First-principles data

CoErSi (space group No. 62), (100) facet, terminated by Si over Co; r²SCAN; outer atoms move out from slab middle (Si) 0.01 Å
PtZnF₆ (space group No. 148), (0001) facet, terminated by a half layer of Zn over 3 F; r²SCAN; outer atoms move out from slab middle (Zn) -1.94 Å